We ran PBEsol on NiAs-type NiBi (remark: not checked against measurements) and found that its total EPC strength λ is 0.331, its transport electron-phonon coupling constant λtr along a is 0.347, its λtr,c is 0.364 and its logarithmically averaged phonon energy ħω_log is 11.7 meV.